Calculated properties

SiN:H (amorphous, H content 20 at.%, model Si44N62H26), reaction Si-N + HF → Si-F + H-N of one molecule with one Si-N bond, attack on Si bonded to 4 N, cleaving one typical 1.76 Å bond to N that links 3 Si, at 120° and 122° to that bond; PBE0-D3(BJ) on r2SCAN+rVV10 geometries (remark: not checked against measurements; the glass is a bond-switching model); reactant complex energy with respect to the isolated molecule and the empty glass: -0.30 eV
CH3N(C)CH2 adsorbed on the Ru(0001) surface; rev-vdW-DF2; d_min(C–Ru), adsorbate C to surface Ru: 1.98 Å; d_min(N–Ru), adsorbate N to surface Ru: 2.17 Å; largest C-N bond length inside the adsorbate: 1.49 Å; C–H bond length in the adsorbate: 1.10 Å
RhAl (Pm-3m); PBEsol + non-self-consistent spin-orbit coupling on rescaled r2SCAN geometries (remark: not checked against measurements); area-normalised bulk conductance in the ballistic limit ([1-21] direction, 300 K): 0.436 ×10¹⁵ S/m²
aqueous conversion of [Ce(OH)(H2O)8]²⁺ (capped square antiprismatic, doublet) to [Ce(OH)(H2O)7]²⁺ (square antiprismatic, doublet), liquid water as the balancing species; ωB97M-V/SMD//B3LYP-D4 with 12 explicit outer waters and a learned potential's vibrations (remark: not checked against measurements; unsure by about 10 kJ/mol); standard Gibbs free energy change at 25 °C: 1.0 kJ mol⁻¹